DFT results

Calculations on the first transition state in the aqueous cleavage of the Ge-Si bond of Ge(SiH3)(OH)2-SiH3 (a cluster model of SiGe) by OH⁻ with N(CH3)4⁺ (3 further explicit waters, etchant at 1 mol/L, its parts already together, associative path; at this point: Ge-O forms and 2 H transfers) with B3LYP-D4/C-PCM yield a Ge-Si distance (bond to the leaving group) of 2.397 Å, a magnitude of the imaginary frequency of 755 cm-1, a Ge-O distance (forming bond) of 2.674 Å and an angle between the forming bond and the bond to the leaving group of 73 degrees.

With ωB97M(2)//PBE0-D3(BJ), we obtain for the gas-phase reaction Al(N(CH3)2)Br2 → AlBr2 + N(CH3)2 (remark: not checked against measurements) a reaction enthalpy at 298 K of 389.4 kJ/mol.

Calculations on one O atom captured by the Al monovacancy in tetragonal AlTi in P4/mmm (O with 1 Al and 4 Ti neighbors, one Ti leaving its site to form the antisite Ti_Al, incl. vacancy formation, μ_O from H2O consumed and H2 released, μ_Al from pure Al) with PBEsol on rescaled r2SCAN geometries (remark: not checked against measurements; run without spin, though r2SCAN would give the crystal moments) yield a solution energy (without zero-point energy) of 0.40 eV and a solution energy (with zero-point energy from r2SCAN) of 0.17 eV.

Calculations on an isolated pair of neutral Li and Sc atoms (lowest electronic state found, head-on collision, by centre-of-mass energy) with scalar-relativistic ωB97M-V (remark: not checked against measurements) yield a distance of closest approach (at 1 eV) of 1.876 Å, a distance of closest approach (at 3 eV) of 1.521 Å, a distance of closest approach (at 10 eV) of 1.180 Å, a distance of closest approach (at 30 eV) of 0.921 Å, a distance of closest approach (at 100 eV) of 0.634 Å and a distance of closest approach (at 300 eV) of 0.4192 Å.